Simulation summary

crystal  system  functional  remark  result
Ag(111) with a terrace Cl density of 0.9 per nm²  etch step *AgCl + *Cl → AgCl2(g) (the Ag is an adatom, and takes Cl from the terrace), periodic surface cell, 1.15 nm² in area  rev-vdW-DF2//r2SCAN+rVV10  not checked against measurements; its electronic state is in doubt; the open-shell product is less sure  reaction energy (to the separated products) 3.06 eV; desorption energy of the gaseous product 3.04 eV; desorption energy of the gaseous product (from its lowest adsorbed form found) 3.24 eV
interstitial H near the a-HfO2/a-SiO2 interface  amorphous HfO2 layer, 4.0 Å away from interface 2, bonded to 1 oxygen when the charge is +1 and to 3 hafnium when it is -1  HSE06  one site in one model; a metastable level; the H stays a proton, with its electrons on the stack's own atoms; not converged with the cell's size; its depth differs with its charge; this method missed its lab check; includes rebonding  vertical level above valence band of amorphous HfO2 (charge -1 to 0) 0.33 eV; relaxation energy after the vertical transition (charge -1 to 0) 2.69 eV; mass-weighted displacement ΔQ between the charge states (0/-1) 11.0 amu^½ Å
polar Pca2₁ phase of ZrO2 with 6.25 cat.% Sc and compensating vacancies on 1.56% of O sites  (111) film, -2% epitaxial strain, one Zr30Sc2O63 SQS supercell  r2SCAN+rVV10  -  mean Born effective charge of Sc 3.95 e; mean Born effective charge of Zr 5.35 e; mean Born effective charge of O -2.67 e
wurtzite Al0.67Sc0.33N with Zn on 2.08% of the cation sites and O on 2.08% of the anion sites  fully relaxed Al31Sc16ZnN47O supercell, one special quasi-random structure  HSE06  the same calculation in r2SCAN+rVV10 missed its lab check  optical permittivity perpendicular to c 4.73; optical permittivity along c 4.99